DFT results

formula, symmetry, method, remark, elastic stiffness constant C11 [GPa], elastic stiffness constant C12 [GPa], elastic stiffness constant C13 [GPa], elastic stiffness constant C33 [GPa], elastic stiffness constant C44 [GPa], elastic stiffness constant C66 [GPa]
ilmenite ferrous titanate, R-3, B3LYP, "in the listed cell's axes, as a mean over any domains of the calculated P-1 structure", 302, 147, 105, 240, 49.6, 77.1
CoBr2, P-3m1, revPBE, it relaxed far from the starting structure; from a calculation that gave no moduli, 40.4, 14.0, 0.1, 0.3, 0.0, 13.2